Calculated properties

rev-vdW-DF2 run on Si-terminated hexagonal MoSi2(10-11) surface with one Si atom of its top plane replaced by Rh finished: height of Rh above the clean surface's top atoms = 0.13 Å, displacement of Rh from the lattice site = 0.23 Å, distance from Rh to the nearest Si = 2.30 Å, distance from Rh to the nearest Mo = 2.71 Å, Bader charge of Rh = -0.54 e, largest displacement of a host atom = 0.11 Å
LAK with a full core hole on r2SCAN geometries run on a-InGaZnO (In:Ga:Zn = 2:1:1), O atom (neighbours Ga at 1.81 Å (which has 4 O), In at 2.08 Å (6 O)), defect-free, melt-quenched sample 8, broadened by 1 eV, energy scale aligned to the experimental peak of ZnO (remark: not checked against measurements; a learned potential made the glass) finished: peak cross-section of the O K-edge absorption (1st of 3 peaks) = 0.99 Mb, peak cross-section of the O K-edge absorption (2nd of 3 peaks) = 0.81 Mb, peak cross-section of the O K-edge absorption (3rd of 3 peaks) = 0.49 Mb
rev-vdW-DF2 run on AlH2Cp adsorbed on Al-terminated D023-ZrAl3(110) finished: zero-point energy change on adsorption = 0.03 eV, net Bader charge on the adsorbate = -1.23 e, work function change on adsorption (one adsorbate per 1.47 nm²) = -0.26 eV, highest harmonic wavenumber of the adsorbate = 3127 cm-1
PBEsol ΔSCF on r2SCAN geometries run on cubic CeO2, Sc_{Ce}-Va_{O} pair, charge +1, atom: Sc with 7 O at 2.12 to 2.27 Å, part of the defect (remark: such values missed their lab check, which had only other elements) finished: core-level Sc 2p binding-energy shift (relative to Sc on Ce's site at charge -1) = -0.21 eV
PBEsol ΔSCF on HSE06 geometries run on amorphous SiO2 film on amorphous InGaZnO4, added N atom (bonded to 1 O at 1.47 Å, 1 Si at 1.78 Å, 1 Zn at 1.91 Å and 1 In at 2.28 Å; 0.3 Å into the amorphous InGaZnO4 from the interface) at an O vacancy with added N (charge +1; 0.3 Å into the amorphous InGaZnO4 from the interface) in a stack (remark: atoms' shifts narrowly missed their lab check; one small model of the interface; includes a wider rearrangement of the stack) finished: core-level N 1s binding energy (from the valence band maximum of amorphous InGaZnO4, calibrated to one measured line) = 397.68 eV
r2SCAN+rVV10 run on initially unpassivated, dimerized silicon (100) in the buckled p(2×2) structure, after adsorbing 5.1 iodine atoms per nm², lateral cell area of 1.18 nm² (remark: from a provisional projection) finished: mean I-Si ICOHP (added I bonded to 1 Si) = -5.55 eV, mean I-Si bond order ICOBI (added I bonded to 1 Si) = 0.97
optB88-vdW//rev-vdW-DF2 run on Mo3Si(110) surface reaction Si3H8* → SiH3SiH2SiH2* + H* (Si-terminated slab, 8.9 at./nm² of preadsorbed Si), simulation cell of 1.35 nm² in the surface plane (remark: the same calculation in rev-vdW-DF2 missed its lab check on clean surfaces' barriers; it binds differently on the clean surface) finished: energy of the transition state less that on the clean surface, both relative to the gas = 1.61 eV
HSE06 on r2SCAN geometries run on amorphous gallium zinc oxide with an atomic Ga:Zn ratio of 5:1, O atom (bonded to 2 Ga and 1 Zn; 3.19 Å from the defect) at interstitial H (charge -1; as H on metal; nearest metals Zn at 1.6 Å, Ga at 1.7 Å, Ga at 3.0 Å, Ga at 3.1 Å and Ga at 3.6 Å) (remark: such values missed their lab check; a learned potential made the glass; usually not the lowest form at this charge) finished: quadrupole coupling C_Q of ¹⁷O = 6.10 MHz